When Y2Fe2ZnSi3 (Amm2) is calculated with r²SCAN, the density is 5.37 g/cm³, the cohesive energy is 4.74 eV/atom and the states at Fermi level is 0.33 per eV per atom. When KLi4Eu2Sb4 (Immm) is calculated with r²SCAN, the density is 4.96 g/cm³, the energy above competing phases is 27 meV/atom, the cohesive energy is 2.87 eV/atom and the states at Fermi level is 0.56 per eV per atom. We ran r²SCAN on Zn2PdO3 (P2/m) and found that its density is 6.57 g/cm³ and its cohesive energy is 3.81 eV/atom. We ran r²SCAN on Ag2VO2(AsO4) (P-1) and found that its density is 5.55 g/cm³, its energy above competing phases is 3 meV/atom and its cohesive energy is 4.43 eV/atom. When CoRhSi2 (P2_1) is calculated with r²SCAN+rVV10, the density is 7.73 g/cm³, the energy above competing phases is 63 meV/atom, the cohesive energy is 5.73 eV/atom and the states at Fermi level is 0.14 per eV per atom. We ran PBE on YAu8In (P4/m) and found that its density is 15.36 g/cm³, its energy above competing phases is 13 meV/atom, its cohesive energy is 3.42 eV/atom and its states at Fermi level is 0.36 per eV per atom. We ran r²SCAN on MgAl3 (Pm-3m) (no spin) and found that its density is 2.53 g/cm³, its cohesive energy is 3.11 eV/atom and its states at Fermi level is 0.33 per eV per atom. We ran r²SCAN on TlSnS2 (R-3m) and found that its density is 6.47 g/cm³, its energy above competing phases is 74 meV/atom, its cohesive energy is 3.24 eV/atom and its states at Fermi level is 0.64 per eV per atom. When K2H2S3O11 (C2) is calculated with r²SCAN+rVV10, the density is 2.26 g/cm³, the energy above competing phases is 35 meV/atom and the cohesive energy is 4.20 eV/atom. We ran r²SCAN on Lu3Cd (P6_3/mmc) and found that its density is 10.07 g/cm³, its cohesive energy is 3.62 eV/atom and its states at Fermi level is 0.894 per eV per atom. We ran r²SCAN+rVV10 on Cu3AlS4 (P-43m) and found that its density is 4.06 g/cm³, its energy above competing phases is 3 meV/atom, its cohesive energy is 4.18 eV/atom and its states at Fermi level is 0.71 per eV per atom. Experiment gives TaIr3 (Pm-3m) a density of 20.6 g/cm³ (approximate). We ran PBE on TaIr3 (P6_3/mmc) (non-spin-polarized) and found that its density is 20.84 g/cm³, its cohesive energy is 8.21 eV/atom and its states at Fermi level is 0.37 per eV per atom. In the lab, SnF4 (I4/mmm) shows a density of 4.78 g/cm³ (tetragonal, 298 K). When SnF4 (I4/mmm) is calculated with optB86b-vdW, the density is 4.83 g/cm³ and the energy above competing phases is -456 meV/atom. When MnScCl6 (C2) is calculated with r²SCAN+U, the density is 2.46 g/cm³ and the energy above competing phases is 15 meV/atom. When Li4Fe3VO8 (R-3m) is calculated with r²SCAN+U, the density is 4.28 g/cm³ and the energy above competing phases is 37 meV/atom. We ran PBE on Sc2PdPb (Fm-3m) and found that its density is 7.90 g/cm³, its energy above competing phases is 80 meV/atom, its cohesive energy is 4.30 eV/atom and its states at Fermi level is 0.89 per eV per atom.